Computed values

r²SCAN+rVV10 gives a single Al atom adsorbed at an A-type, square-microfaceted step of Hf(0001) (remark: this method missed its lab check on barriers; the slab's magnetism may be an artefact) an E_d for hopping along the lower side of the step edge of 0.568 eV, an activation energy for hopping down over the step edge, starting at the upper edge of 1.108 eV and a step-edge exchange barrier for downward transport, referenced to the adatom at the upper edge of 0.505 eV.

PBEsol gives an individual Ta adatom at the Al(111) B-step with triangular microfacets (remark: the same calculation in r2SCAN+rVV10 missed its lab check on barriers; the adatom is metastable, as it's lower once it enters or rearranges the surface; it may sink or react before it hops; the adatom is partly embedded, or the surface buckles under it) an E_d for hopping along the lower side of the step edge of 0.307 eV.

PBEsol predicts that a single Sb adatom at a B step (with a triangular microfacet) of Ti(0001) (remark: the same calculation in r2SCAN+rVV10 missed its lab check on barriers) has an E_d for hopping along the lower side of the step edge of 0.194 eV, an activation energy for hopping down over the step edge, starting at the upper edge of 0.747 eV and a step-edge exchange barrier for downward transport, referenced to the adatom at the upper edge of 0.006 eV.